* gaseous Mo(NtBu)2Me⁻, singlet, anion of: bis(tert-butylimido)(methyl)molybdenum: ωB97M-V//ωB97X-D3(BJ) (remark: a ground state's spin is unsure) triplet energy relative to the singlet (without ZPE) 0.09 eV